{"compound": "tetragonal Ni₃Fe intermetallic", "space_group": "P4/nmm, tetragonal", "system": "(100) surface, 7.3 Å film", "method": "GGA-PBEsol", "γ_surf [J/m²]": 2.8}
{"compound": "spinel manganese(IV) oxide (001) surface", "system": "6.0 Å film", "method": "r2SCAN+rVV10", "remark": "not the ground state", "γ_surf [J/m²]": 1.4}
{"compound": "orthorhombic CaPd₂Sb (calcium palladium antimonide)", "space_group": "Pnma, orthorhombic", "system": "(110) surface, 7.8 Å film", "method": "SCAN+rVV10", "remark": "doubtful: it includes the strain energy of another functional's geometry", "γ_surf [J/m²]": 1.1}
{"compound": "tetragonal WIr₈ intermetallic", "space_group": "I4/mmm, tetragonal", "system": "(001) surface, 5.8 Å film", "method": "r2SCAN+SOC", "remark": "doubtful: it includes the strain energy of another functional's geometry", "γ_surf [J/m²]": 3.4}
{"compound": "Y4ZnGa3", "space_group": "Imm2", "system": "(010) surface, 10.7 Å film", "method": "MACE-MPA-0 (machine-learned potential)", "γ_surf [J/m²]": 1.2}
{"compound": "Zr2Si", "space_group": "P-62m", "system": "(10-10) surface, 12.7 Å film", "method": "r²SCAN", "γ_surf [J/m²]": 2.0}
{"compound": "rhombohedral Hf₃ZrCN₂ (11-20) surface", "space_group": "R3m, rhombohedral", "system": "8.0 Å film", "method": "DFT-LDA", "remark": "doubtful: it includes the strain energy of another functional's geometry", "γ_surf [J/m²]": 3.0}
{"compound": "Ba8AuIn2", "space_group": "C2/m", "system": "(001) surface, 15.1 Å film", "method": "PET-OMAD-S (machine-learned potential)", "γ_surf [J/m²]": 0.4}